Computed values

La2Rh3PdIn2 (P3m1) was studied in r²SCAN, where its free-carrier plasma energy without interband screening equals 3.60 eV, its lowest principal unscreened plasma frequency equals 2.54 eV, its lowest volume plasmon energy E_p equals 10.57 eV, its solar energy absorption of an opaque layer equals 41 %, its T_vis of a 10 nm film equals 25 % and its energy width ΔE of the hyperbolic window equals 0.00 eV.

Within r²SCAN, MnPd3Ag (P21/m) is found to have a partial DOS of Mn 3d states at E_F per eV and Mn atom of 0.13, a partial DOS of Pd 4d states at E_F per eV and Pd atom of 0.26 and a partial DOS of Ag 4d states at E_F per eV and Ag atom of 0.052.

LaCoRhP2 (I-4m2) was studied in r²SCAN, where its partial DOS of La 5d states at E_F per eV and La atom equals 0.61, its partial DOS of La 4f states at E_F per eV and La atom equals 0.11, its partial DOS of Co 3d states at E_F per eV and Co atom equals 0.53, its partial DOS of Rh 4d states at E_F per eV and Rh atom equals 0.42 and its partial DOS of P 3p states at E_F per eV and P atom equals 0.28.

Within r²SCAN, Ho(TeO3)Cl (Pnma) is found to have a Cl 3p electron count per atom (filled states) of 5.6, a Cl 3p-band center vs. VBM (occupied states) of -1.27 eV, an O 2p electron count per atom (filled states) of 4.9 and an O 2p-band center vs. VBM (occupied states) of -2.09 eV.